Task: estimate the HISS result for C at an interstitial site (C_i) in baddeleyite-type hafnium oxide (spin-polarized, total moment 1 μB at charge state -3 and 0 μB at charge state -4, not the lowest-energy structure but a metastable one at charge state -4) (remark: one charge is never the lowest (negative U); the same atoms are lower as another defect; this method missed its lab check).
Answer: (3-/4-) thermodynamic transition level above the valence band edge 5.19 eV and (3-/4-) thermodynamic transition level below the conduction band edge 1.39 eV

Q: What does B2GP-PLYP-D3(BJ)//ωB97X-D3(BJ) give for the gas-phase ion-pair formation e⁻ + Ta(OMe)2 → Ta(OMe)⁺ + OCH3⁻ + e⁻ (remark: not checked against measurements; a ground state's spin is unsure)?
A: The thermochemical threshold at 0 K is 10.61 eV.

Q: What does r2SCAN meta-GGA give for an O atom (bonded to 1 In and 2 Ga; 3.04 Å from the defect) at an O vacancy (charge 0; the missing O was bonded to 2 In, 1 Ga and 1 Zn; nearest metals In at 1.4 Å, Ga at 1.6 Å, In at 2.5 Å, Zn at 2.6 Å and Ga at 3.7 Å) in a-InGaZnO (In:Ga:Zn = 1:3:2) (remark: such values missed their lab check; a learned potential made the glass)?
A: The ¹⁷O quadrupolar coupling constant C_Q is 3.78 MHz and the quadrupolar asymmetry is 0.22.

Q: What does DD-r²SCAN give for the Li–N complex (LiZn–NO) in monoclinic IGZO (InGaZnO4) in P2/m, #10 (cation-ordered structure, lowest-energy configuration for each charge state) (remark: the supercell may bias an open shell's anisotropy; not checked against measurements)?
A: The change in formation energy per unit tensile biaxial strain in the (001) plane for charge state -1 with the Fermi level at the valence band maximum is -54 meV/% and the linear coefficient of E_f(ε) for uniaxial stress in the [100] direction, ε > 0 in tension, charge state -1, εF at the VBM is -6 meV/%.

Task: estimate the LC-ωPBE-D3(BJ)/SMD//B3LYP-D4 result for [In(OH)3(NH2)]⁻ + H2O2 → [In(OH)3(OOH)]⁻ + NH3 (in water) (un-ionized molecules at 1 M in pure water, without explicit solvation) (remark: checked against only a few measurements).
Answer: ΔG at 25 °C -44.4 kJ/mol

Q: What does r2SCAN meta-GGA give for tetragonal ZrO2 in P42/nmc with Ge at 3.12% of the cation sites and uncompensated O vacancies at 1.56% of the O sites (fully relaxed Zr31GeO63 supercell, one special quasi-random structure) (remark: the same calculation in r2SCAN+rVV10 missed its lab check)?
A: The energy relative to the polar orthorhombic Pca2_1 phase is 11.9 meV per formula unit.

Q: What does scalar-relativistic CCSD(T) give for an isolated system of one neutral copper atom and one neutral molybdenum atom (pair energy minus the sum of the isolated-atom energies, lowest state found) (remark: not checked against measurements)?
A: The interaction energy at a separation of 2.2 Å is -1.166 eV.

Task: estimate the transition-state theory on optB88-vdW//r²SCAN+rVV10 (no better than guessing on published processes) result for the initial uptake of dicarbonyl(methylcyclopentadienyl)(nitrosyl)molybdenum with no inhibitor on bare Mo(110) vs. hydroxylated m-ZrO2(-111), σ(μ-OH) = 4.5 nm⁻² (precursor pressure of 10 Pa) (remark: r2SCAN+rVV10 missed its lab check on sticking probabilities; first steps on ideal surfaces, not a film's selectivity; this approach missed its lab check on selectivity; uptake on Mo(110) may be too high).
Answer: log10[uptake rate on Mo(110) / uptake rate on ZrO2] at 150 °C 4.4, log10[uptake rate on Mo(110) / uptake rate on ZrO2] at 250 °C 4.6 and log10[uptake rate on Mo(110) / uptake rate on ZrO2] at 350 °C 4.8

Q: What does PBEsol on HSE06 geometries give for Cr on a lattice site (CrSi) in silicon (Si) (charge -1, spin 3/2, about C3v symmetry, nucleus: Si with 4 Si at 2.36 Å, 5.95 Å from the atom with the most spin, mean of 6 alike)?
A: The local spin population from Voronoi analysis is -0.006 electrons.

Q: What does DD-PBE0 give for the O-site N dopant in amorphous InGaZnO (In/Ga/Zn = 1/4/1) (in place of an O atom that had three Ga nearest neighbors at 1.88, 1.89 and 2.00 Å) (remark: a learned potential made the glass; not checked against measurements, and a related check on crystals missed; a single hole may be bound too weakly; one site in one model; may include the glass's own relaxation; includes a lasting rearrangement of the glass)?
A: The (+/0) thermodynamic transition level below the conduction band edge is 1.82 eV and the (+/0) thermodynamic transition level above the valence band edge is 2.34 eV.

Q: What does HSE06-D3(BJ)//r²SCAN+rVV10 give for the reaction MoOF4 → MoOF3* + F* at a full inhibitor layer of (dimethylamino)trimethylsilane (bound by SiMe3(NMe2) + H* → SiC3H9* + C2H7N; 2.7 per nm²) on amorphous Al2O3 surface bearing 7.2 OH groups per nm² (1.11 nm² of surface per supercell) (remark: not checked against measurements; one patch of a glass that a learned potential made; the slab has a lower form)?
A: The ΔEr for forming the adsorbed products from the non-interacting reactants is -0.09 eV.

Q: What does ωB97M-V/C-PCM//B3LYP-D4 give for the rupture of the Si–N linkage upon NH2O⁻ attack on Si(NH2)2F–NHSiH3 (a molecular model of silicon nitride) in aqueous media (microsolvated by 3 extra waters, 1 mol/L etchant, associative route) (remark: this method missed its lab check; probably overstates the barrier, as another protonated group would leave first; ωB97M-V's Si-N barriers are far below those from measured etch rates)?
A: The activation free energy at 25 °C (largest rise from the reactants or any earlier minimum, on or off the pathway) is 57.0 kJ/mol and the log10 of the pseudo-first-order Eyring rate constant per bond in s⁻¹ at 25 °C and 1 mol/L etchant is 2.8.

Q: What does ωB97M-V/SMD//B3LYP-D4 give for the hydrolytic scission of the Si–Si bond of the silicon model cluster SiH2(SiH3)-SiH3 in water with F⁻ assistance (3 more waters included explicitly, 1 mol dm⁻³ etchant, proceeds directly with no adduct) (remark: this method missed its lab check; rough, as its top isn't a saddle)?
A: The activation free energy at 25 °C (largest rise from the reactants or any earlier minimum) is 109.6 kJ/mol, the log10 of the pseudo-first-order Eyring rate constant per bond in s⁻¹ at 25 °C and 1 mol/L etchant is -6.4 and the decimal logarithm of the second-order Eyring rate coefficient per bond in dm³ mol⁻¹ s⁻¹ at 25 °C and infinite dilution is -6.4.

Task: estimate the r2SCAN meta-GGA result for a Zn atom (bonded to 4 O; 3.31 Å from the defect) at interstitial H (charge -1; as a hydroxyl; nearest metals Zn at 2.5 Å, Ga at 2.5 Å, In at 2.6 Å, Zn at 2.6 Å and Zn at 2.9 Å) in amorphous In-Ga-Zn oxide (In:Ga:Zn = 1:3:6) (remark: such values missed their lab check; a learned potential made the glass; metals trap two of the electrons, and in HSE06 such forms are almost never as stable as charge +1; includes a lasting rearrangement of the glass).
Answer: ⁶⁷Zn NQCC (C_Q) 32.2 MHz and quadrupolar asymmetry 0.17

Task: estimate the r²SCAN-D4//ωB97X-D3(BJ) result for the gas-phase dissociative ionization e⁻ + SnCl4(py) → SnCl3(py) + Cl⁺ + 2 e⁻ (py: pyridine) (remark: not checked against measurements).
Answer: thermochemical threshold at 0 K 16.32 eV

Task: estimate the r²SCAN-D4/SMD//B3LYP-D4 with 12 explicit outer waters result for the dissociation of [Zr(C3H2O4)(OH)2(H2O)4] into [Zr(C3H2O4)(OH)3(H2O)]⁻, H⁺ and 2 H2O in water (ligand, in any protonation state: malonate) (remark: the same calculation in ωB97M-V/SMD missed its lab check; the method's mean absolute error on like measurements is 2.6 log units).
Answer: acidity constant pK_a at 25 °C 4.1